{"formula": "theta-Al2O3", "sg": "C2/m", "case": "Ga on Al's site next to N on O's site, charge 0, spin 1/2, on the Al site with 4 O at a mean 1.77 Å and the O site with 3 Al at a mean 1.79 Å, about C1 symmetry, nucleus: O with 3 Al at 1.76 to 1.88 Å, 2.9 Å from the atom with the most spin", "xc": "DD-PBE0 on HSE06 geometries", "isotropic ¹⁷O hyperfine coupling a [MHz]": -4.60, "axial ¹⁷O hyperfine coupling b (A∥ = a + 2b) [MHz]": -3.61, "quadrupole coupling eQVzz/h of ¹⁷O [MHz]": 3.71, "net spin on the atom (in its Voronoi cell) [electrons]": 0.020}
{"formula": "B1 MgO", "case": "Ga_Mg-Ga_Mg, charge -1, spin 1/2, about C2h symmetry, nucleus: O with 4 Mg at 1.90 to 2.12 Å and 1 Ga at 2.13 Å, 2.13 Å from the atom with the most spin, mean of 2 alike", "xc": "DD-PBE0 on HSE06 geometries", "remark": "this charge is never the stable one", "isotropic ¹⁷O hyperfine coupling a [MHz]": 14.0, "axial ¹⁷O hyperfine coupling b (A∥ = a + 2b) [MHz]": -10.0, "quadrupole coupling eQVzz/h of ¹⁷O [MHz]": 3.04, "net spin on the atom (in its Voronoi cell) [electrons]": 0.036}
{"formula": "monoclinic ZrO2", "sg": "P21/c", "case": "Ti on Zr's site next to a vacancy of O, charge 0, spin 1, on the O site with 3 Zr at a mean 2.09 Å, about C1 symmetry, nucleus: O with 2 Zr at 2.03 to 2.09 Å and 1 Ti at 2.04 Å, 2.04 Å from the atom with the most spin", "xc": "HSE06", "isotropic ¹⁷O hyperfine coupling a [MHz]": 2.66, "axial ¹⁷O hyperfine coupling b (A∥ = a + 2b) [MHz]": -1.54, "quadrupole coupling eQVzz/h of ¹⁷O [MHz]": 1.15, "field-gradient asymmetry η": 0.86, "net spin on the atom (in its Voronoi cell) [electrons]": 0.031, "net s spin on the atom (in its PAW sphere) [electrons]": -0.001}
{"formula": "monoclinic HfO2", "case": "Rh_Hf, charge 0, spin 1/2, about C1 symmetry, nucleus: O with 3 Hf at 2.15 to 2.30 Å and 1 Rh at 2.17 Å, 2.17 Å from the atom with the most spin", "xc": "PBEsol on HSE06 geometries", "isotropic ¹⁷O hyperfine coupling a [MHz]": -5.70, "axial ¹⁷O hyperfine coupling b (A∥ = a + 2b) [MHz]": -2.20, "quadrupole coupling eQVzz/h of ¹⁷O [MHz]": -3.64, "net spin on the atom (in its Voronoi cell) [electrons]": 0.011}
{"formula": "ZrSiO4", "sg": "I41/amd", "case": "F on O's site next to N on O's site, charge +1, spin 1/2, about Cs symmetry, nucleus: O with 1 Si at 1.63 Å and 2 Zr at 2.12 to 2.30 Å, 2.78 Å from the atom with the most spin, mean of 2 alike", "xc": "HSE06", "isotropic ¹⁷O hyperfine coupling a [MHz]": -10.2, "axial ¹⁷O hyperfine coupling b (A∥ = a + 2b) [MHz]": -4.47, "quadrupole coupling eQVzz/h of ¹⁷O [MHz]": -2.72, "field-gradient asymmetry η": 0.89, "net spin on the atom (in its Voronoi cell) [electrons]": 0.025, "net s spin on the atom (in its PAW sphere) [electrons]": 0.001}
{"formula": "monoclinic Ga2O3", "case": "K_Ga, charge +2, spin 2, on the Ga site with 4 O at a mean 1.84 Å, about C1 symmetry, nucleus: O with 3 Ga at 2.00 to 2.04 Å and 1 K at 2.26 Å, 3.79 Å from the atom with the most spin", "xc": "r2SCAN on HSE06 geometries", "remark": "a lower, rearranged state exists; the ground state is unsure; in a test radical the isotropic part was over 25% off the all-electron value", "isotropic ¹⁷O hyperfine coupling a [MHz]": -21.4, "axial ¹⁷O hyperfine coupling b (A∥ = a + 2b) [MHz]": -27.8}
{"formula": "α-quartz SiO2", "sg": "P3221", "case": "Hf on Si's site next to Zr on Si's site, charge -1, spin 1/2, about C1 symmetry, nucleus: O with 2 Si at 1.61 to 1.62 Å, 3.58 Å from the atom with the most spin", "xc": "HSE06", "remark": "a lower, rearranged state exists", "isotropic ¹⁷O hyperfine coupling a [MHz]": -14.1, "axial ¹⁷O hyperfine coupling b (A∥ = a + 2b) [MHz]": -1.07, "quadrupole coupling eQVzz/h of ¹⁷O [MHz]": -5.27, "field-gradient asymmetry η": 0.25, "net spin on the atom (in its Voronoi cell) [electrons]": 0.028, "net s spin on the atom (in its PAW sphere) [electrons]": 0.002}
{"formula": "cubic Y2O3", "sg": "Ia-3, No. 206", "case": "Ca_Y-Ge_Y, charge +1, spin 1/2, on the Y site with 6 O at a mean 2.28 Å and the Y site with 6 O at a mean 2.28 Å, about C1 symmetry, nucleus: O with 4 Y at 2.20 to 2.36 Å, 2.75 Å from the atom with the most spin", "xc": "PBEsol on HSE06 geometries", "isotropic ¹⁷O hyperfine coupling a [MHz]": -10.3, "axial ¹⁷O hyperfine coupling b (A∥ = a + 2b) [MHz]": -16.8, "quadrupole coupling eQVzz/h of ¹⁷O [MHz]": 1.25, "net spin on the atom (in its Voronoi cell) [electrons]": 0.108}
{"formula": "rutile SnO2", "sg": "P4_2/mnm, No. 136", "case": "Bi_Sn, charge 0, spin 1/2, about D2h symmetry, nucleus: O with 2 Sn at 2.04 Å and 1 Bi at 2.16 Å, 2.16 Å from the atom with the most spin, mean of 2 alike", "xc": "DD-PBE0 on HSE06 geometries", "isotropic ¹⁷O hyperfine coupling a [MHz]": -84.9, "axial ¹⁷O hyperfine coupling b (A∥ = a + 2b) [MHz]": -14.9, "quadrupole coupling eQVzz/h of ¹⁷O [MHz]": 6.56, "net spin on the atom (in its Voronoi cell) [electrons]": 0.091}
{"formula": "ordered Hf0.5Zr0.5O2", "sg": "Pc, No. 7", "case": "Al_Zr-Y_Hf, polar orthorhombic phase, Hf and Zr in alternate (001) planes, charge -1, spin 1/2, about C1 symmetry, nucleus: O with 1 Al at 1.92 Å, 1 Zr at 2.40 Å and 1 Y at 2.43 Å, with the most spin", "xc": "PBEsol on HSE06 geometries", "remark": "this charge is never the stable one", "isotropic ¹⁷O hyperfine coupling a [MHz]": -26.9, "axial ¹⁷O hyperfine coupling b (A∥ = a + 2b) [MHz]": -93.6, "quadrupole coupling eQVzz/h of ¹⁷O [MHz]": -9.49, "net spin on the atom (in its Voronoi cell) [electrons]": 0.626}
{"formula": "bixbyite In2O3", "sg": "Ia-3, No. 206", "case": "Ag_In, charge -1, spin 1/2, on the In site with 6 O at a mean 2.19 Å, about C2 symmetry, nucleus: O with 1 Ag at 2.12 Å and 3 In at 2.15 to 2.20 Å, 2.12 Å from the atom with the most spin, mean of 2 alike", "xc": "r2SCAN on HSE06 geometries", "remark": "in a test radical the isotropic part was over 25% off the all-electron value", "isotropic ¹⁷O hyperfine coupling a [MHz]": -64.0, "axial ¹⁷O hyperfine coupling b (A∥ = a + 2b) [MHz]": -23.3}
{"formula": "rutile TiO2", "sg": "P4_2/mnm, No. 136", "case": "Re_Ti, charge 0, spin 3/2, about D2h symmetry, nucleus: O with 2 Ti at 1.95 Å and 1 Re at 2.00 Å, 2.0 Å from the atom with the most spin, mean of 2 alike", "xc": "PBEsol on HSE06 geometries", "isotropic ¹⁷O hyperfine coupling a [MHz]": 2.21, "axial ¹⁷O hyperfine coupling b (A∥ = a + 2b) [MHz]": 1.16, "quadrupole coupling eQVzz/h of ¹⁷O [MHz]": -2.46, "net spin on the atom (in its Voronoi cell) [electrons]": 0.074}
{"formula": "rutile GeO2", "sg": "P42/mnm", "case": "Mo on Ge's site, charge +1, spin 1/2, about D2h symmetry, nucleus: O with 3 Ge at 1.87 to 1.91 Å, 4.42 Å from the atom with the most spin, mean of 8 alike", "xc": "PBEsol on HSE06 geometries", "isotropic ¹⁷O hyperfine coupling a [MHz]": -0.98, "axial ¹⁷O hyperfine coupling b (A∥ = a + 2b) [MHz]": -0.51, "quadrupole coupling eQVzz/h of ¹⁷O [MHz]": 7.78, "net spin on the atom (in its Voronoi cell) [electrons]": 0.002}
{"formula": "zincite (ZnO)", "case": "Cu_Zn-S_O, charge +2, spin 1/2, about C1 symmetry, nucleus: O with 4 Zn at 1.94 to 1.99 Å, 5.43 Å from the atom with the most spin", "xc": "r2SCAN on HSE06 geometries", "remark": "in a test radical the isotropic part was over 25% off the all-electron value", "isotropic ¹⁷O hyperfine coupling a [MHz]": -8.09, "axial ¹⁷O hyperfine coupling b (A∥ = a + 2b) [MHz]": -2.88}